Calculated properties

We ran r2SCAN on a zirconium-for-silicon substitution neighboring a silicon-site vacancy (Zr_Si–V_Si) in quartz (SiO2) [P3_221, trigonal] (net spin 1 μB at charge +1 and 0 μB at charge 0) (remark: such values missed their lab check) and found that its ħΩ (charge +1, +1/0 configuration coordinate) is 21 meV, its Franck–Condon energy E_FC in final charge state 0, from the ground-state geometry of initial charge state +1 is 1.71 eV, its Huang–Rhys factor in charge state 0, starting from the geometry of charge state +1 is 47, its ħΩ (charge 0, +1/0 configuration coordinate) is 31 meV and its emission linewidth at 0 K for electron capture by the +1 charge state is 0.65 eV.
When a selenium-for-arsenic substitution neighboring an arsenic-site vacancy (Se_As–V_As) in ZB GaAs (net spin 1 μB at charge +1 and 0 μB at charge 0) is calculated with r2SCAN (remark: one charge is never the lowest (negative U); one vibration describes it poorly; such values missed their lab check), the ħΩ (charge +1, +1/0 configuration coordinate) is 8 meV, the Huang–Rhys factor in charge state 0, starting from the geometry of charge state +1 is 32, the ħΩ (charge 0, +1/0 configuration coordinate) is 10 meV and the emission linewidth at 0 K for electron capture by the +1 charge state is 0.06 eV.
We ran r2SCAN on a magnesium-for-hafnium substitution neighboring a titanium-for-hafnium substitution (Mg_Hf–Ti_Hf) in monoclinic HfO2 [P2_1/c, monoclinic] (net spin 1 μB at charge -1 and 0 μB at charge -2) (remark: one charge is never the lowest (negative U); such values missed their lab check) and found that its ħΩ (charge -1, -1/-2 configuration coordinate) is 22 meV, its Franck–Condon energy E_FC in final charge state -2, from the ground-state geometry of initial charge state -1 is 1.06 eV, its Huang–Rhys factor in charge state -2, starting from the geometry of charge state -1 is 28, its ħΩ (charge -2, -1/-2 configuration coordinate) is 31 meV and its emission linewidth at 0 K for electron capture by the -1 charge state is 0.56 eV.
We ran r2SCAN on Au on Si's site next to interstitial Na in diamond cubic Si [Fd-3m] (net spin 1 μB at charge +1 and 0 μB at charge 0) (remark: the spin is unsure; such values missed their lab check) and found that its ħΩ (charge +1, +1/0 configuration coordinate) is 21 meV, its Franck–Condon energy E_FC in final charge state 0, from the ground-state geometry of initial charge state +1 is 0.10 eV, its Huang–Rhys factor in charge state 0, starting from the geometry of charge state +1 is 5.2, its ħΩ (charge 0, +1/0 configuration coordinate) is 19 meV and its emission linewidth at 0 K for electron capture by the +1 charge state is 0.10 eV.
When a zinc-for-titanium substitution (Zn_Ti) in anatase TiO2 (net spin 1 μB at charge +1 and 0 μB at charge 0) is calculated with r2SCAN (remark: the same atoms are lower as another defect; such values missed their lab check), the ħΩ (charge +1, +1/0 configuration coordinate) is 34 meV, the Franck–Condon energy E_FC in final charge state 0, from the ground-state geometry of initial charge state +1 is 1.23 eV, the Huang–Rhys factor in charge state 0, starting from the geometry of charge state +1 is 26, the ħΩ (charge 0, +1/0 configuration coordinate) is 42 meV and the emission linewidth at 0 K for electron capture by the +1 charge state is 0.59 eV.
We ran DD-r2SCAN on a gold-for-zirconium substitution (Au_Zr) in monoclinic ZrO2 [P2_1/c, monoclinic] (net spin 1 μB at charge +2 and 0 μB at charge +1, in a metastable form at charge +1) (remark: such values missed their lab check) and found that its ħΩ (charge +2, +2/+1 configuration coordinate) is 35 meV, its Franck–Condon energy E_FC in final charge state +1, from the ground-state geometry of initial charge state +2 is 1.25 eV, its Huang–Rhys factor in charge state +1, starting from the geometry of charge state +2 is 29, its ħΩ (charge +1, +2/+1 configuration coordinate) is 38 meV and its emission linewidth at 0 K for electron capture by the +2 charge state is 0.57 eV.
When In on Sn's site in rutile SnO2 [P42/mnm] (net spin 2 μB at charge +1 and 1 μB at charge 0) is calculated with HSE06 (remark: such values missed their lab check), the ħΩ (charge +1, +1/0 configuration coordinate) is 24 meV, the Franck–Condon energy E_FC in final charge state 0, from the ground-state geometry of initial charge state +1 is 1.29 eV, the Huang–Rhys factor in charge state 0, starting from the geometry of charge state +1 is 39, the ħΩ (charge 0, +1/0 configuration coordinate) is 29 meV and the emission linewidth at 0 K for electron capture by the +1 charge state is 0.51 eV.
When a ruthenium-for-zinc substitution (Ru_Zn) in wurtzite ZnO [P6_3mc, hexagonal] (net spin 1 μB at charge +3 and 0 μB at charge +2) is calculated with r2SCAN (remark: one charge would lose its carrier to a band; such values missed their lab check), the ħΩ (charge +3, +3/+2 configuration coordinate) is 28 meV, the Franck–Condon energy E_FC in final charge state +2, from the ground-state geometry of initial charge state +3 is 0.68 eV, the Huang–Rhys factor in charge state +2, starting from the geometry of charge state +3 is 18, the ħΩ (charge +2, +3/+2 configuration coordinate) is 31 meV and the emission linewidth at 0 K for electron capture by the +3 charge state is 0.41 eV.
When nitrogen on a lattice site neighboring an interstitial oxygen atom (N_Ge–O_i) in diamond-cubic Ge (net spin 1 μB at charge 0 and 0 μB at charge -1) is calculated with r2SCAN (remark: such values missed their lab check), the ħΩ (charge 0, 0/-1 configuration coordinate) is 15 meV, the Franck–Condon energy E_FC in final charge state -1, from the ground-state geometry of initial charge state 0 is 0.23 eV, the Huang–Rhys factor in charge state -1, starting from the geometry of charge state 0 is 16 and the ħΩ (charge -1, 0/-1 configuration coordinate) is 14 meV.
When an aluminum-for-zirconium substitution (Al_Zr) in HfZrO4 [Pc, monoclinic] (net spin 1 μB at charge 0 and 0 μB at charge -1) is calculated with r2SCAN (remark: the same atoms are lower as another defect; such values missed their lab check), the ħΩ (charge 0, 0/-1 configuration coordinate) is 28 meV, the Franck–Condon energy E_FC in final charge state -1, from the ground-state geometry of initial charge state 0 is 1.32 eV, the Huang–Rhys factor in charge state -1, starting from the geometry of charge state 0 is 32, the ħΩ (charge -1, 0/-1 configuration coordinate) is 36 meV and the emission linewidth at 0 K for electron capture by the 0 charge state is 0.58 eV.
When an oxygen-for-fluorine substitution (O_F) in CaF2 [Fm-3m, cubic] (net spin 1 μB at charge +2 and 0 μB at charge +1) is calculated with r2SCAN (remark: one charge would lose its carrier to a band; such values missed their lab check), the ħΩ (charge +2, +2/+1 configuration coordinate) is 27 meV, the Franck–Condon energy E_FC in final charge state +1, from the ground-state geometry of initial charge state +2 is 2.29 eV, the Huang–Rhys factor in charge state +1, starting from the geometry of charge state +2 is 68, the ħΩ (charge +1, +2/+1 configuration coordinate) is 30 meV and the emission linewidth at 0 K for electron capture by the +2 charge state is 0.74 eV.
When a lithium-for-gallium substitution neighboring a magnesium-for-gallium substitution (Li_Ga–Mg_Ga) in wurtzite GaN [P6_3mc, hexagonal] (net spin 2 μB at charge -1 and 1 μB at charge -2) is calculated with HSE06 (remark: the pair isn't bound at some charges; such values missed their lab check), the ħΩ (charge -1, -1/-2 configuration coordinate) is 35 meV, the Franck–Condon energy E_FC in final charge state -2, from the ground-state geometry of initial charge state -1 is 0.75 eV, the Huang–Rhys factor in charge state -2, starting from the geometry of charge state -1 is 16, the ħΩ (charge -2, -1/-2 configuration coordinate) is 42 meV and the emission linewidth at 0 K for electron capture by the -1 charge state is 0.45 eV.